First-principles data

Within r2SCAN+rVV10 shifted to the HSE06 gap, CrCoCs2S4 (space group #70) is found to have a refractive index at 589 nm (along a) of 2.63, a refractive index at 589 nm (along b) of 2.10 and a refractive index at 589 nm (along c) of 2.20.

Within r2SCAN+U shifted to the HSE06 gap, NiTi3V2P6O24 (space group #146) is found to have a refractive index at 589 nm of 1.49 and a direct absorption at 589 nm of 6.6 per μm.

Within r2SCAN+U shifted to the HSE06 gap, KCuVCl5 (space group C2/c) is found to have a refractive index at 589 nm (along b) of 2.00, a refractive index at 589 nm (at 21° from a) of 2.02 and a refractive index at 589 nm (at 42° from c) of 2.73.

Within r2SCAN shifted to the HSE06 gap, TaSr3N3 (space group #176) is found to have a refractive index at 589 nm of 2.37.

Ir2Ba3LiO9 (space group #194) was studied in r2SCAN shifted to the HSE06 gap, where its refractive index at 589 nm equals 1.76.

ZnCoPu2O8 (space group Cmmm) was studied in r2SCAN+U shifted to the HSE06 gap, where its refractive index at 589 nm equals 2.85.

Within r2SCAN+rVV10 shifted to the HSE06 gap, C30H18N4 (space group #2) is found to have a refractive index at 589 nm of 2.90.

Hf2I3Br3 (space group P-62m) was studied in r2SCAN+rVV10 shifted to the HSE06 gap, where its refractive index at 589 nm equals 1.69.